Simulation summary

Q: What does PET-MAD-S 1.6 (machine-learned potential) give for BiCa$_{2}$Sb$_{2}$ [No. 71] (remark: without LO-TO splitting)?
A: The highest zone-center phonon frequency is 175 cm-1.

Task: estimate the PET-OMAD-S+D3(BJ) (machine-learned potential) result for ordered W$_{0.5}$Mo$_{0.5}$S$_{2}$ [No. 187] (uniaxial [11-20] strain of -2%) (remark: without LO-TO splitting).
Answer: highest zone-center phonon frequency 475 cm-1